{"formula": "Si dangling bond (backed by two O and one Si) with Al in place of the Si near the interface of SiO2 on Si0.75Ge0.25(110) strained to Si", "case": "1.4 Å from interface 1 on the amorphous SiO₂ side", "xc": "DFT (r2SCAN)", "remark": "one site in one model; shallow levels aren't counted", "defect charge q stable over the whole Si₀.₇₅Ge₀.₂₅ bandgap [e]": 0.00}